1. Ag5NiSn2 [R3m]: PBEsol lattice constant a 4.604 Å, lattice constant c 22.53 Å, density 10.06 g/cm³, mean distance to the nearest neighbour 2.741 Å
2. LiAgSr$_{2}$Te$_{2}$F$_{2}$ [#115]: HSE06 calculated band gap 2.8 eV
3. FePt$_{2}$Pd [#47], same cell size and shape as FePt$_{2}$Ni: PBEsol+SOC magnetic moment 0.8 μB/atom
4. ZrPt6Ag [P4/mmm], +2.4% biaxial strain in the (001) plane: PET-OMat-S (machine-learned potential) volume 17 Å³/atom
5. Y$_{4}$BiSb$_{3}$ [#65], pressurized to 1 GPa: r2SCAN volume 30 Å³/atom
6. ordered Hf$_{0.5}$Ti$_{0.5}$Rh$_{3}$ [#123]: PBEsol calculated band gap 0.0 eV
7. Rb$_{2}$SbSeCl$_{5}$ [#107]: PET-MAD-S 1.6 (machine-learned potential) formation energy -1.4 eV/atom
8. Bi$_{2}$InS$_{4}$I [#12], -3% (001) biaxial strain: PBEsol hole mass (harmonic mean over directions) 0.582 m_e, energy relative to the unstrained cell 12.67 meV/atom, mean in-plane stress, positive in tension -2.560 GPa